## MgTa2Pd9 (P4/mmm), neutral N interstitial, 24-atom cell
HSE12s results
electronic DOS in a window of about ±0.4 eV centered on the Fermi energy: 0.229 states/eV per atom

## Ta₃NbAs₄Se₄ (C2, #5)
r²SCAN+SOC results
electronic DOS in a window of about ±0.4 eV centered on the Fermi energy: 0.486 states/eV per atom

## Co₂Pt (P3̄m1, #164)
PBEsol results
electronic DOS in a window of about ±0.4 eV centered on the Fermi energy: 0.940 states/eV per atom
degree of spin polarisation around E_F: -60.33 %
max. atomic spin moment m_s: 1.836 μ_B

## Hf6PdIn2 (P-62m), neutral Hf-on-In antisite, 27-atom cell
HSE06 results
electronic DOS in a window of about ±0.4 eV centered on the Fermi energy: 0.644 states/eV per atom

## Sc2PdAu (P4/mmm), Hf substituting for Sc, 1 in 16
HSE06 results
electronic DOS in a window of about ±0.4 eV centered on the Fermi energy: 0.531 states/eV per atom

## BaIr2B2 (I4/mmm), neutral Ba vacancy, 25-atom cell
BLYP results
electronic DOS in a window of about ±0.4 eV centered on the Fermi energy: 0.302 states/eV per atom

## Ti₅Te₄ (I4/m, #87), Cr_{Ti} defect (12-fold site), 1/15 substitution
r2SCAN results
electronic DOS in a window of about ±0.4 eV centered on the Fermi energy: 0.790 states/eV per atom

## HfRhPtZn (I-4m2), Ga substituting for Pt, 1 in 8
HSE06 results
electronic DOS in a window of about ±0.4 eV centered on the Fermi energy: 0.302 states/eV per atom

## Sr₂Ag₄ZnSn₃ (C222, #21), Eu_{Sr} defect, 1/6 substitution
r2SCAN results
electronic DOS in a window of about ±0.4 eV centered on the Fermi energy: 0.559 states/eV per atom
degree of spin polarisation around E_F: 25.44 %
M_tot per cell: 7.343 μ_B
max. atomic spin moment m_s: 6.936 μ_B

## ZrTaMo₂S₈ (P6̄m2, #187), neutral V_{S} defect (site 3 of 4), 36 atoms per supercell
GFN1-xTB (tight binding) results
remark: doubtful: it relaxed to a cell whose proportions differ from the given one's by over 8%
electronic DOS in a window of about ±0.4 eV centered on the Fermi energy: 0.384 states/eV per atom

## La8P3Se5 (R-3m), neutral P-on-Se antisite (site 3 of 3), 32-atom cell
optB88-vdW results
electronic DOS in a window of about ±0.4 eV centered on the Fermi energy: 0.435 states/eV per atom

## ZrIr2Zn (Fm-3m), Ru substituting for Ir, 1 in 16
r²SCAN+SOC results
electronic DOS in a window of about ±0.4 eV centered on the Fermi energy: 0.177 states/eV per atom